DFT results

r2SCAN gives the (10-2) Al₃Y₅C₄ surface (space group C2/m) a WF of 3.6 eV.

r2SCAN gives the (100) Zn₄Pd₄Gd₃ surface (space group Immm) a WF of 3.7 eV.